{"compound": "Ru diffusion along the coincidence interface of Cu(111) with Ru(0001)", "system": "13:12 coincidence cell, rotation angle 16.1°, Ru strained by -2.7% and -2.7%", "method": "RPBE", "remark": "the same calculation in r2SCAN missed its lab check; an idealized interface", "migration energy of the Ru–vacancy pair on Cu sites along [-101] [eV]": 0.86, "migration energy of the Ru–vacancy pair on Cu sites along [1-21] [eV]": 0.86}